Computed values

* Ti3TaRu3Co in P4mm, neutral Ru-on-Co antisite, 32-atom cell, from the pure elements: DFT (PBEsol) formation energy -0.57 eV
* WMoGeSi3 in P4/mmm, neutral Ge vacancy, 48-atom cell, from the pure elements: DFT (PBEsol) formation energy 2.26 eV
* Al2CO in I-42d, neutral H interstitial, 32-atom cell, from the pure elements: SCAN (remark: doubtful: it includes the strain energy of another functional's geometry) formation energy 2.12 eV
* ScCo2In in P4/mmm, #123, neutral Sc-on-In antisite defect, relative to the pure elements, supercell of 32 atoms: BEEF-vdW (remark: doubtful: it includes the strain energy of another functional's geometry) formation energy -0.62 eV
* CdZn4SeTe4 in Cm, #8, neutral vacancy on the Te sublattice (site 2 of 4), relative to the pure elements, supercell of 30 atoms: DFT (PBEsol) formation energy 1.70 eV
* Zr2TiSe6, neutral Ti-on-Zr antisite defect in a sheet, relative to the pure elements, supercell of 36 atoms: hybrid DFT (HSE06) (remark: doubtful: it includes the strain energy of another functional's geometry) formation energy 0.90 eV
* Cd4ZnSTe4 in Cm, #8, neutral vacancy on the Te sublattice (site 2 of 4), relative to the pure elements, supercell of 30 atoms: vdW-DF-cx (remark: doubtful: it includes the strain energy of another functional's geometry) formation energy 2.44 eV
* Sr2Au4Ga3Al in P-4m2, #115, neutral Ga-on-Au antisite defect (site 1 of 3), relative to the pure elements, supercell of 30 atoms: hybrid DFT (HSE06) (remark: doubtful: it includes the strain energy of another functional's geometry) formation energy 0.12 eV
* SrAg8Ga4 in C2/m, #12, neutral vacancy on the Ag sublattice (14-fold site), relative to the pure elements, supercell of 26 atoms: hybrid DFT (HSE06) (remark: doubtful: it includes the strain energy of another functional's geometry) formation energy 0.58 eV
* NbMoS2Se2 in P-1, neutral Mo-on-Se antisite (next to 2 Mo and 1 Nb), 24-atom cell, from the pure elements: r²SCAN+rVV10 formation energy 3.89 eV
* MgRh6Si4 in P-6m2, #187, neutral vacancy on the Rh sublattice (5-fold site), relative to the pure elements, supercell of 33 atoms: DFT (PBEsol) formation energy 2.34 eV
* SrMg6La5 in C2/m, #12, neutral vacancy on the Mg sublattice (next to 6 La, 6 Mg and 2 Sr), relative to the pure elements, supercell of 24 atoms: DFT (r2SCAN) formation energy 1.11 eV
* Ti2CuSn in P4/mmm, #123, neutral Sn-on-Ti antisite defect, relative to the pure elements, supercell of 32 atoms: hybrid DFT (HSE06) (remark: doubtful: it includes the strain energy of another functional's geometry) formation energy 0.69 eV
* NbWRuCo5 in Pmm2, #25, neutral vacancy on the Co sublattice (site 2 of 5), relative to the pure elements, supercell of 32 atoms: PET-OMat-S (machine-learned potential) formation energy 1.99 eV
* MnCr2GeSe6 in R3, #146, neutral Cr interstitial, relative to the pure elements, supercell of 30 atoms: optPBE-vdW (remark: doubtful: it includes the strain energy of another functional's geometry) formation energy -0.14 eV
* In4S2Se3Te, neutral Se vacancy (site 2 of 3) in a sheet, 20-atom cell, from the pure elements: r²SCAN+SOC (remark: doubtful: it includes the strain energy of another functional's geometry) formation energy 1.63 eV
* Ba2Ga3Sn in Pmm2, #25, neutral vacancy on the Ba sublattice (next to 10 Ga and 2 Sn), relative to the pure elements, supercell of 24 atoms: r²SCAN+SOC formation energy 3.06 eV
* SnPtO4 in P2/m, #10, neutral vacancy on the O sublattice (next to 2 Pt and 1 Sn), relative to the pure elements, supercell of 24 atoms: DFT (r2SCAN) (remark: doubtful: it includes the strain energy of another functional's geometry) formation energy 3.14 eV
* HgZnC4N4S4 in P1, #1, neutral vacancy on the N sublattice, relative to the pure elements, supercell of 28 atoms: DFT (PBEsol) (remark: doubtful: it relaxed to a cell whose proportions differ from the given one's by over 8%) formation energy 2.77 eV
* Ti3Ir2Ga3 in P-62m, #189, neutral Ga-on-Ti antisite defect, relative to the pure elements, supercell of 24 atoms: r²SCAN+SOC (remark: doubtful: it includes the strain energy of another functional's geometry) formation energy 1.47 eV
* B6P2AsSb3 in P3m1, neutral Sb vacancy (site 1 of 3), 48-atom cell, from the pure elements: hybrid DFT (HSE06) (remark: doubtful: it includes the strain energy of another functional's geometry) formation energy 5.00 eV
* Ru5Ir in P-62m, #189, neutral vacancy on the Ru sublattice (next to 2 Ir and 10 Ru), Ir-rich case, periodic cell with 36 atoms: hybrid DFT (HSE06) (remark: doubtful: it includes the strain energy of another functional's geometry) formation energy 2.93 eV
* Zr3SSe5 in P3m1, #156, neutral vacancy on the S sublattice, relative to the pure elements, supercell of 36 atoms: N12 (remark: doubtful: it includes the strain energy of another functional's geometry) formation energy 3.60 eV
* HfV6Ga6 in Immm, #71, neutral Hf-on-vanadium antisite defect (site 2 of 2), relative to the pure elements, supercell of 26 atoms: rev-vdW-DF2 (remark: doubtful: it includes the strain energy of another functional's geometry) formation energy 0.83 eV
* LaCoNi in P-6m2, #187, neutral Co-on-Ni antisite defect, relative to the pure elements, supercell of 24 atoms: MACE-MPA-0 (machine-learned potential) formation energy 0.25 eV
* Sn2SiGe3 in P1, neutral Sn vacancy (next to 3 Ge and 1 Sn), 24-atom cell, from the pure elements: hybrid DFT (HSE06) (remark: doubtful: it includes the strain energy of another functional's geometry) formation energy 2.30 eV
* CdSnGeO5 in C2/c, #15, neutral vacancy on the Sn sublattice, relative to the pure elements, supercell of 32 atoms: DFT (r2SCAN) formation energy 12.03 eV
* Ba2Bi2O2Te3 in C2/m, neutral Te vacancy (6-fold site), 27-atom cell, from the pure elements: rev-vdW-DF2 (remark: doubtful: it includes the strain energy of another functional's geometry) formation energy 2.04 eV
* Ir3CuAl4 in P4/mmm, #123, neutral interstitial N atom, relative to the pure elements, supercell of 32 atoms: PET-OMAD-S (machine-learned potential) formation energy 0.45 eV
* Rb2TeO4 in I4/mmm, #139, neutral interstitial F atom, relative to the pure elements, supercell of 35 atoms: hybrid DFT (HSE06) (remark: doubtful: it includes the strain energy of another functional's geometry) formation energy 0.79 eV
* Ca4Sn3GeN8 in R-3m, #166, neutral Ca interstitial, relative to the pure elements, supercell of 32 atoms: PET-OMat-S (machine-learned potential) formation energy 5.02 eV
* LaY3Te4 in Cmmm, #65, neutral vacancy on the La sublattice, relative to the pure elements, supercell of 32 atoms: DFT (r2SCAN) formation energy 0.75 eV